According to DFT (LDA), Ir at the Rh position (IrRh) in CdRh2O4 (space group I41/amd, No. 141) (1/8 substitution) has a theoretical maximum gap around the Fermi energy of 0.487 eV and a theoretical HOMO-LUMO gap of 0.487 eV.